Task: estimate the PBE0-D3(BJ) on r²SCAN+rVV10 geometries result for the reaction Ti-O + H2O → Ti-OH + H-O of one molecule with one Ti-O bond in amorphous SrTiO3 (at one 1.8 Å bond picked for a low transition state, with the attacked Ti bonded to 5 O, and the leaving O to 1 Ti and 3 Sr at angles of 100°, 100° and 106° to the bond) (remark: barely checked against measurements; a learned potential made the glass; other bonds change too; probably about 0.2 eV too low, to judge by coupled cluster on molecules; the search is unsure in glasses with a metal; the attacked bond doesn't fully break; a higher saddle may lie on the way).
Answer: TS energy (relative to the isolated molecule and bare glass) -0.64 eV

Task: estimate the RPBE//r²SCAN+rVV10 result for the reaction O(surface) + F2(g) → 2 F(surface) + 1/2 O2(g) on F-containing a-HfO2 after O → 2 F exchange at 2.5 O/nm² (rearranged structure) (1.20 nm² supercell) (remark: not checked against measurements; a rebuilt layer, which a real surface needn't reach; one patch of a glass that a learned potential made; the slab may be too thin).
Answer: mean energy of reaction for building up this coverage from zero -4.34 eV

Task: estimate the RPBE//r²SCAN+rVV10 result for the reaction Al* + 3 F* + 2 HNMe2(g) → Al vacancy + AlF(NMe2)2(g) + 2 HF(g) at a top Al atom (originally bonded to 5 F) on amorphous AlF3 (1.39 nm² cell) (remark: r2SCAN+rVV10 missed its lab check on which materials etch; one site of one small amorphous model).
Answer: overall reaction energy per removed atom 4.53 eV

Q: What does LAK ΔSCF on r²SCAN geometries give for an O atom (neighbours In at 2.19 Å (which has 4 O), In at 2.20 Å (5 O), In at 2.21 Å (6 O), In at 2.24 Å (5 O); 2.76 Å from the defect) at an O vacancy (charge 0; the missing O was bonded to 2 In and 1 Ga; nearest metals Ga at 1.7 Å, In at 1.9 Å, In at 2.0 Å, Ga at 3.7 Å and In at 3.7 Å) in amorphous oxide of In and Ga in the atomic ratio 1:1 (remark: not checked against measurements; a learned potential made the glass; the structure isn't a minimum in HSE06)?
A: The XPS chemical shift ΔEb of the O 1s level relative to its mean in the defect-free film is -0.21 eV.

Task: estimate the r2SCAN result for BiPbPd2 (space group Cmc2_1, #36) (r2SCAN cell and atomic positions, with c > a > b).
Answer: resistivity–mean free path product for transport along a, constant-λ approximation 18.9 ×10⁻¹⁶ Ω m², ρ₀λ product along b (constant mean free path approximation) 18.3 ×10⁻¹⁶ Ω m², (ρ₀λ)_c, constant mean free path 24.3 ×10⁻¹⁶ Ω m² and resistivity scaling figure of merit ρλ (constant-λ approximation, from orientation-averaged σ) 20.2 ×10⁻¹⁶ Ω m²

Task: estimate the ωB97X-D3(BJ) result for gaseous Si(nPr)(OMe)2 (name: dimethoxo(propyl)silicon).
Answer: Si partial atomic charge (Hirshfeld) 0.35 e, Hirshfeld charge on the propyl ligand -0.06 e, min. Hirshfeld charge, single OCH3 ligand -0.15 e, most positive Hirshfeld partial charge on a single methoxide ligand -0.14 e, integrated spin density on the Si atom (Hirshfeld partitioning) 0.69 and Hirshfeld spin population on the propyl ligand 0.12

Q: What does r²SCAN-D4//ωB97X-D3(BJ) give for Br⁺ fragment ion production via e⁻ + ZnBr2 → ZnBr + Br⁺ + 2e⁻ in the gas phase (remark: not checked against measurements)?
A: The reaction threshold energy from thermochemistry at 0 K is 15.64 eV.

Task: estimate the HSE06 ΔSCF on r²SCAN+rVV10 geometries result for an N atom (in C7H11NZr; bonded to 2 C and Zr; accepting an H bond from O) of the adsorbed product of the step O-H* + O-Zr(C5H5)(NMe2)2* → (O)2Zr(C5H5)(NMe2)* + HNMe2 (earlier: ZrCp(NMe2)3 binds at O-H and loses NMe2 as HNMe2) on am-SiO2 with a surface OH concentration of 4.1 per nm² (areal coverage of 0.69 per square nanometer) (remark: its lab check passed, but had no case like this; one small patch, and a learned potential made the glass; the surface is metastable, as it has a lower form; the product may have lower forms).
Answer: N 1s BE (vs. E_vac of the adsorbate-free surface, one-point calibration to experiment) 403.92 eV

Task: estimate the r2SCAN result for Ca-substituted wurtzite ZnO (8.33% cation-site substitution) ((0001) monodomain film, in-plane biaxial strain +3%, a single quasi-random Zn44Ca4O48 configuration) (remark: not checked against measurements).
Answer: stiffness tensor element c11 188 GPa, stiffness tensor element c12 109 GPa, stiffness tensor element c13 98 GPa, stiffness tensor element c33 139 GPa and stiffness tensor element c44 45 GPa

Q: What does harmonic transition-state theory on rev-vdW-DF2 give for Ru(0001): cyclo[C(C)CHCHCHCH]* → cyclo[C(C)CCHCHCH]* + H* (remark: this method missed its lab check on barriers)?
A: The log10 of the rate constant of the forward reaction in s⁻¹ at 200 °C is 5.8, the log10 of the rate constant of the forward reaction in s⁻¹ at 300 °C is 7.1, the log10 of the rate constant of the forward reaction in s⁻¹ at 400 °C is 8.0 and the log10 of the backward rate constant in site⁻¹ s⁻¹ at 300 °C and unit coverages is 8.3.

Q: What does rev-vdW-DF2 give for cyclo[CH(SiH3)CHCHCHCH]* → cyclo[CH(SiH2)CHCHCHCH]* + H* on δ-Ni2Si(100) with Ni termination, lattice axes ordered b < a < c (remark: not checked against measurements)?
A: The ΔE_rxn (species adsorbed separately) is -0.18 eV.

Q: What does PBEsol ΔSCF on r²SCAN+rVV10 geometries give for a Mo atom (bonded to 6 F, and to Rh of the surface) of intact adsorbed MoF6 on adsorbate-free Rh(111) (areal coverage of 1.01 per square nanometer) (remark: not checked against measurements; less sure for a transition metal in a compound)?
A: The ΔBE(Mo 3d5/2) vs. Mo bonded to 6 F in gas-phase MoF6, after adding the work function Φ of the adsorbate-free surface is -6.98 eV.